DFT results

compound & symmetry & method & result \\
\hline
CsLiPuO3 & P21/m & r2SCAN meta-GGA & hole mass (along b) 0.81 m_e; hole mass (along [101]) 42 m_e \\
CsNaAg2Po2 & P-3m1 & r²SCAN+rVV10 & hole mass (in the ab plane) 0.31 m_e; hole mass (along c) 1.8 m_e \\
Np$_{3}$Rb$_{4}$S$_{8}$Sc & R$\bar{3}$m & r²SCAN+rVV10 & hole mass (in the ab plane) 0.88 m_e; hole mass (along c) 15 m_e \\
F$_{6}$RbTlZn & P312 & r2SCAN meta-GGA & hole mass (in the ab plane) 14 m_e \\
C$_{5}$H$_{4}$O$_{3}$N$_{2}$ & Cmc2$_{1}$ & r²SCAN+rVV10 & hole mass (along c) 4.9 m_e; hole mass (along b) 22 m_e \\
NaLiPuCl6 & P-31c & r²SCAN+rVV10 & hole mass (in the ab plane) 3.9 m_e; hole mass (along c) 9.1 m_e \\
AcK$_{3}$Pu$_{2}$S$_{6}$ & C2/m & r²SCAN+rVV10 & hole mass (at 2° from a) 4.0 m_e; hole mass (along b) 12 m_e; hole mass (at 2° from the normal to the ab plane) 42 m_e \\
tvalchrelidzeite (AsHg$_{3}$S$_{3}$Sb) & - & r²SCAN+rVV10 & hole mass (along b) 0.32 m_e; hole mass (at 19° from c) 1.0 m_e; hole mass (at 19° from the normal to the bc plane) 4.8 m_e \\
CoMnO$_{7}$P$_{2}$ & P1 & r²SCAN+U & hole mass (at 3° from [101]) 1.4 m_e; hole mass (at 5° from the normal to the ac plane) 11 m_e \\
BaNpO$_{6}$V & P312 & r2SCAN meta-GGA & hole mass (in the ab plane) 1.9 m_e; hole mass (along c) 6.6 m_e \\
Rb3BAsP & Cc & r²SCAN+rVV10 & hole mass (at 14° from the normal to the bc plane) 1.9 m_e; hole mass (at 14° from c) 2.5 m_e; hole mass (along b) 3.5 m_e \\
HfCl4 & P2/c & r²SCAN+rVV10 & hole mass (at 3° from [101]) 1.7 m_e; hole mass (along b) 1.8 m_e; hole mass (at 4° from [10−1]) 44 m_e \\